| Crystal | System | Method | Remark | Result |
|---|---|---|---|---|
| reaction N2H4* → 2 NH2* on Ru(10-15) precovered with 1.2 dmpd per nm² | 1.69 nm² cell, dmpd: 2,4-dimethylpentadienyl | r²SCAN+rVV10//rev-vdW-DF2 | the same calculation in rev-vdW-DF2 missed its lab check on clean surfaces' barriers; any barrier to entering the layer is left out | transition-state energy relative to the gas-phase reactant -1.28 eV |
| the reaction NH3* → NH2* + H* on Ir(111) precovered with 1.9 (Cp) per nm² | 1.61 nm² cell | RPBE//rev-vdW-DF2 | the layer has a lower arrangement that the search missed; any barrier to entering the layer is left out | transition-state energy relative to the gas-phase reactant 0.90 eV |
| RhCl(PF3)2(ads) → Rh(PF3)2(ads) + Cl(ads) on Rh(211) at an O precoverage of 7.9 nm⁻² | cell cross-section 1.78 nm^2 | r²SCAN+rVV10//rev-vdW-DF2 | the same calculation in rev-vdW-DF2 missed its lab check on clean surfaces' barriers; the barrier may be far too high, as the path may not begin at the reactant's lowest pose; the saddle has no imaginary mode on a rigid slab; the layer rearranges into a higher form than its reference, and a lower one may exist; the slab's lower magnetic state isn't used | transition-state energy relative to the gas-phase reactant -2.62 eV |
| the reaction MoOCl3* → MoOCl2* + Cl* on Mo(110) precovered with 14.3 Al per nm² | 1.12 nm² cell | r²SCAN+rVV10//rev-vdW-DF2 | the same calculation in rev-vdW-DF2 missed its lab check on clean surfaces' barriers | transition-state energy relative to the gas-phase reactant -3.85 eV; change in apparent activation energy relative to the clean surface, both measured from the gas phase 1.73 eV |